Compound  Space group  Case  Theory  Remark  Highest zone-center phonon [cm-1]
Na$_2$YBiTe$_3$Se  Pm, no. 6  (010) biaxial strain, ε = +1%  DFT (r2SCAN)  without LO-TO splitting  181